First-principles data

- Mg8In3 [C2/m]: PET-OMat-S (machine-learned potential) shear modulus (Hill average) 12.87 GPa, Young's modulus (Hill average) 34.68 GPa, Poisson's ratio (Hill average) 0.348, longitudinal speed of sound in a polycrystal 3.939 km/s, transverse speed of sound in a polycrystal 1.904 km/s, elastic Debye temperature 224.3 K
- Ru2NiAgAl6 [Amm2], neutral Ni-on-Ru antisite (next to 9 Al, 1 Ni and 4 Ru), 30-atom cell: optB86b-vdW density of states within about 0.4 eV of the Fermi level 0.298 states/eV per atom
- Heusler ErInPd2: WC density of states within about 0.2 eV of the Fermi level 4.614 states/eV per atom, mean Fermi velocity 0.877 10⁵ m/s, spin polarisation near the Fermi level -88.61 %, largest spin moment on one atom 2.544 μB
- Cs2PdSb2 [Cmcm, no. 63], (010) surface plane, 15.1 Å thin film: r2SCAN ionization energy 2.37 eV
- ZrRh8Sb2 [Immm]: PET-OMAD-S (machine-learned potential) lowest optical phonon at the zone centre (negative if imaginary) 74.91 cm⁻¹
- TaPt2Ni [Pmmn], (100) surface, 4.4 Å film: PBEsol (remark: doubtful: the cell's symmetry or starting geometry may have kept it from a lower structure) density of states within about 0.2 eV of the Fermi level 1.183 states/eV per atom
- Al5CoCu4 [C2/m, no. 12], (100) surface plane, 20.0 Å thin film: HSE06 calculated band gap 0.00 eV
- In3N2P [Cc, no. 9], germanium replacing phosphorus (Ge_P), substituted fraction x = 1/6: r2SCAN substitution energy 1.86 eV
- AgBaBiSe3 [P2_1/m, no. 11]: SevenNet-l3i5 (machine-learned potential) bulk modulus 32 GPa
- Mg2RhZr [P4mm, no. 99], neutral magnesium vacancy defect (Vac_Mg) (13-fold site), vs. pure elements, 32 atoms/cell: HSE06 (remark: doubtful: it includes the strain energy of another functional's geometry) formation energy 1.70 eV
- V8Zn [I4/mmm, no. 139], molybdenum replacing vanadium (Mo_V) (next to 12 V and 2 Zn), substituted fraction x = 1/24: PBEsol substitution energy 0.06 eV
- CoCuSn3 [P6_3mc, no. 186]: MS-PBEl density of states within about 0.4 eV of the Fermi level 0.405 states/eV per atom
- CrV5W4 [P4/mmm, no. 123], (101) surface plane, 11.8 Å thin film: r2SCAN mean distance to the nearest neighbour 2.535 Å, distance between the film's outermost nuclei 11.04 Å, shortest distance between two atoms 2.307 Å
- Al3GaLa [I4mm, no. 107]: PET-OMAD-S (machine-learned potential) formation energy -0.34 eV/atom
- CrNSiTi [R3m, no. 160], (11-20) surface plane, 5.8 Å thin film: r2SCAN work function 3.55 eV
- FOV [P4_12_12, no. 92], (001) surface plane, 9.1 Å thin film: PBEsol net magnetic moment 0.67 μB/atom
- Ag5IrSc6 [Cmmm, no. 65]: PBEsol formation energy -0.43 eV/atom
- NaAg3ZrSeS3 [R3m]: r²SCAN+rVV10 mean electron effective mass 0.33 m_e
- NaO [P6_3/mmc, no. 194], neutral sodium vacancy defect (Vac_Na) (site 2 of 2), calculated in a cell of 32 atoms: r2SCAN calculated widest gap near the Fermi level 2.331 eV, calculated gap between filled and empty levels 0.000 eV
- NSc2SnTi [P4/mmm, no. 123], oxygen replacing nitrogen (O_N), substituted fraction x = 1/6: r2SCAN substitution energy -1.65 eV
- ordered Cd0.6Hg0.4Te [Imm2, no. 44], (100) surface plane, 9.2 Å thin film: r²SCAN+D3(BJ) calculated smallest direct gap 1.380 eV
- TaW2Mo2Si10 [I4/mmm], Sb substituting for Si (next to 1 Mo, 5 Si and 4 W), 5% Sb: HSE06 density of states within about 0.4 eV of the Fermi level 0.116 states/eV per atom
- Ag2InMg8 [Imm2, no. 44], (010) surface plane, 14.2 Å thin film: LDA (remark: doubtful: it includes the strain energy of another functional's geometry) surface energy 0.97 J/m2
- NO19V8 [P1, no. 1]: r²SCAN+D3(BJ) lattice constant a 7.452 Å, lattice constant b 7.483 Å, lattice constant c 7.538 Å